| Compound | Space group | System | Functional | Remark | Energy of substitution [eV] |
|---|---|---|---|---|---|
| Zn3MgS2Se2 | P3m1, #156 | Cu-on-Zn substitution (CuZn) (next to 4 Se), substituted fraction x = 1/12 | MACE-MPA-0+D3(BJ) (machine-learned potential) | - | 1.50 |
| NbTiB2 | Amm2, #38 | Mg-on-Ti substitution (MgTi), substituted fraction x = 1/7 | r2SCAN+D3(BJ) | - | 2.73 |
| InTaS2 | P3m1, #156 | O-on-S substitution (OS), substituted fraction x = 1/18 | PBE | doubtful: it includes the strain energy of another functional's geometry | -1.56 |
| CdPbTe2 | R-3m, #166 | Br-on-Te substitution (BrTe), substituted fraction x = 1/14 | r2SCAN | doubtful: it includes the strain energy of another functional's geometry | -0.94 |
| CoPdOS | R3m, #160 | N-on-O substitution (NO), substituted fraction x = 1/7 | PBEsol | - | 2.66 |
| BP (boron phosphide) | Imm2, #44 | As-on-P substitution (AsP), 1-in-16 doping, with -1.2% equibiaxial strain parallel to (110) | PET-OMAD-S (machine-learned potential) | - | 1.00 |
| Cu6Ca2P5 | Fmmm, #69 | Hf-on-Ca substitution (HfCa), substituted fraction x = 1/4 | r2SCAN | - | 2.30 |
| Sn3GeO8 | Cmmm, #65 | Ga-on-Sn substitution (GaSn) (site 1 of 2), substituted fraction x = 1/6 | r2SCAN | - | 1.57 |
| W2S3Se | P3m1, #156 | Cl-on-Se substitution (ClSe), substituted fraction x = 1/4 | MACE-MPA-0 (machine-learned potential) | doubtful: it includes the strain energy of another functional's geometry | 0.25 |
| LiAg2 | P-3m1 | Ga substituting for Li, 1 in 9 | PET-OMat-S (machine-learned potential) | - | -0.13 |
| spinel Rh2MgO4 | - | In-on-Mg substitution (InMg), substituted fraction x = 1/8 | r2SCAN | doubtful | 3.60 |
| rutile-type silicon dioxide | - | N-on-O substitution (NO), substituted fraction x = 1/16 | r2SCAN | - | 4.70 |
| AlGa2As3 | P6_3mc, #186 | In-on-Ga substitution (InGa) (site 2 of 2), substituted fraction x = 1/12 | SevenNet-0 (machine-learned potential) | - | 0.33 |
| SnSi4C5 | R3m | B substituting for C (site 5 of 5), 1 in 15 | PBE | - | 1.64 |
| cubic perovskite cesium calcium chloride | - | Cd-on-Ca substitution (CdCa), substituted fraction x = 1/7 | PET-MAD-S 1.6+D3(BJ) (machine-learned potential) | - | 4.19 |
| Ti5S8 | C2/m, #12 | Cl-on-S substitution (ClS) (site 2 of 3), substituted fraction x = 1/16 | PET-OMat-S (machine-learned potential) | - | -0.13 |
| diamond cubic silicon | - | P on a lattice site (PSi), substituted fraction x = 1/54 | PBE | - | 0.24 |
| Al3NO3 | R-3m, #166 | Ge-on-N substitution (GeN), substituted fraction x = 1/4 | LDA | doubtful: it includes the strain energy of another functional's geometry | 9.79 |
| TiN (titanium mononitride) | I4/mmm, #139 | S-on-N substitution (SN), 1-in-16 doping, with -0.75% equibiaxial strain parallel to (001) | PET-OMAD-S (machine-learned potential) | - | 3.22 |
| Mo3Si | Fm-3m | In substituting for Si, 1 in 8 | MS2 | doubtful: it includes the strain energy of another functional's geometry | 1.72 |
| TaSn3Se8 | - | Nb substituting for Sn (site 1 of 2) in a sheet, 1 in 6 | PBEsol | - | -1.50 |
| InGa3Al2N6 | P3m1 | S substituting for N (site 5 of 6), 1 in 18 | MACE-MPA-0 (machine-learned potential) | - | 1.52 |
| ZrSeTe | P-3m1, #164 | N-on-Se substitution (NSe), substituted fraction x = 1/8 | PBE+D3(BJ) | - | 0.39 |
| chalcopyrite LiGaTe2 | I-42d | Cd substituting for Ga, 1 in 10 | r2SCAN | - | 0.94 |
| rammelsbergite (nickel diarsenide) | Pnnm, #58 | Co-on-Ni substitution (CoNi), substituted fraction x = 1/8 | LAK | doubtful: it includes the strain energy of another functional's geometry | 0.17 |
| GeSiO4 | P-42_1m, #113 | Sb-on-Si substitution (SbSi), substituted fraction x = 1/4 | PET-OMat-S (machine-learned potential) | - | 5.72 |
| Ga3AlAs4 | Cm | Cd substituting for Al (site 1 of 2), 1 in 4 | PET-OMAD-S (machine-learned potential) | - | 1.16 |
| Zn3S2Se | P21 | P substituting for S (site 1 of 2), 1 in 8 | PET-OMat-S (machine-learned potential) | - | 1.92 |
| zinc-blende InAs | F-43m | Ge substituting for As, 1 in 16 | rSCAN | doubtful: it includes the strain energy of another functional's geometry | 1.40 |
| ScAl | R-3m | Cd substituting for Al, under +4.5% of biaxial strain in the (111) plane, 1 in 16 | LDA | doubtful: it includes the strain energy of another functional's geometry | 0.08 |
| TaSiC2 | P3m1, #156 | As-on-C substitution (AsC) (site 3 of 6), substituted fraction x = 1/18 | PBEsol | - | 1.25 |
| SnGe4SiN8 | C2/m, #12 | Sb-on-Ge substitution (SbGe) (4-fold site), substituted fraction x = 1/8 | WC | doubtful: it includes the strain energy of another functional's geometry | 2.26 |